## monoclinic Ga4 Ru3 in C2/m, #12
DFT-PBEsol results
density of states within about 0.2 eV of the Fermi level: 0.748 states/eV per atom
shear modulus (Hill average): 38.25 GPa
Young's modulus (Hill average): 105.0 GPa